r2SCAN+rVV10 gives CH4 adsorbed on chlorinated α-Al2O3(0001), with 5.1 terminal Cl and 5.1 bridging OH per nm² (coverage 0.73 per nm², intact) a min. nonbonded d(H···Cl), H in adsorbate, Cl in surface of 3.19 Å and a largest C-H bond length change upon adsorption of 0.001 Å.